DFT results

transition-state theory on HSE06-D3(BJ)//r2SCAN+rVV10 run on Si(100)-2×1 with both atoms of every dimer capped by a single H, reaction Si-H* + SiCl4 → Si-SiCl3* + HCl (ligand exchange on a hydrogen-ended surface), lateral cell area of 1.18 nm² (remark: not checked against measurements) finished: common logarithm of the rate constant in s⁻¹ for the adsorbed reactant to cross the barrier at 300 °C = -4.0, common logarithm of the rate constant in s⁻¹ for the adsorbed reactant to cross the barrier at 400 °C = -1.5
transition-state theory on HSE06-D3(BJ)//r2SCAN+rVV10 run on H:Si0.5Ge0.5(100)-2×1 (two H per dimer, one on each atom), reaction Si-H* + ZrCl4 → Si-ZrCl3* + HCl (ligand exchange on a hydrogen-ended surface), lateral cell area of 1.22 nm² (remark: not checked against measurements; one random arrangement of the alloy; the products lie above the transition state) finished: common logarithm of the rate constant in s⁻¹ for the adsorbed reactant to cross the barrier at 300 °C = -0.1, common logarithm of the rate constant in s⁻¹ for the adsorbed reactant to cross the barrier at 400 °C = 1.9
transition-state theory on ωB97M-V//r2SCAN+rVV10 run on α-cristobalite SiO2(101) with 4.9 Q3 silanols (single Si-OH) per nm², reaction O-Ru(EtCp)* + N2H4 → O-Ru(NHNH2)* + EtCpH (co-reactant's ligand exchange; following O-H* + Ru(EtCp)(dmpd) → O-Ru(EtCp)* + Hdmpd; the grafted Ru is bonded to one O and one OH of the surface; dmpd = 2,4-dimethylpentadienyl), lateral cell area of 1.63 nm² (remark: r2SCAN+rVV10 missed its lab check on barriers; a spin crossing wasn't calculated; the products lie above the transition state; the reference surface relaxed to a lower form) finished: common logarithm of the rate constant in s⁻¹ for the adsorbed reactant to cross the barrier at 100 °C = -13.9, common logarithm of the rate constant in s⁻¹ for the adsorbed reactant to cross the barrier at 200 °C = -8.4, common logarithm of the rate constant in s⁻¹ for the adsorbed reactant to cross the barrier at 300 °C = -4.8, common logarithm of the rate constant in s⁻¹ for the adsorbed reactant to cross the barrier at 400 °C = -2.3
transition-state theory on HSE06-D3(BJ)//r2SCAN+rVV10 run on otherwise hydrogen-covered (0001) face of 4H-SiC with bilayer steps, reaction H2O(g) → OH* + H* (dissociative adsorption; OH goes to the Si atom and H to the C atom) at an atom of a step's edge and a top atom bonded to it (bare C and bare Si), lateral cell area of 2.62 nm² (remark: r2SCAN+rVV10 missed its lab check on barriers) finished: common logarithm of the rate constant in s⁻¹ for the adsorbed reactant to cross the barrier at 1100 °C = 12.0, common logarithm of the rate constant in s⁻¹ for the adsorbed reactant to cross the barrier at 1350 °C = 12.1, common logarithm of the rate constant in s⁻¹ for the adsorbed reactant to cross the barrier at 1600 °C = 12.2